DFT results

## thoreaulite (Ta2SnO6)
HSE06 with spin-orbit coupling where it matters, at 300 K results
density-of-states mass of the electrons in HSE06: 7.76 mₑ

## ordered Hf0.5Zr0.5O2 in P-4m2, carriers: electrons
HSE06 with spin-orbit coupling where it matters, at 300 K results
density-of-states mass of the electrons in HSE06: 1.03 mₑ

## ScGaO3 in C2/m
HSE06 with spin-orbit coupling where it matters, at 300 K results
density-of-states mass of the electrons in HSE06: 0.45 mₑ

## Sc2La2SrO7 in I4/mmm
HSE06 with spin-orbit coupling where it matters, at 300 K results
density-of-states mass of the electrons in HSE06: 0.78 mₑ

## TaInSr2O6 in P21/c
HSE06 with spin-orbit coupling where it matters, at 300 K results
density-of-states mass of the electrons in HSE06: 0.93 mₑ

## AlGaO3 in Pna21
HSE06 with spin-orbit coupling where it matters, at 300 K results
density-of-states mass of the electrons in HSE06: 0.33 mₑ

## Nb2Ba4O9 in P63/m
HSE06 with spin-orbit coupling where it matters, at 300 K results
density-of-states mass of the electrons in HSE06: 2.45 mₑ

## Sr2MgB2O6 in C2/m
HSE06 with spin-orbit coupling where it matters, at 300 K results
density-of-states mass of the electrons in HSE06: 0.58 mₑ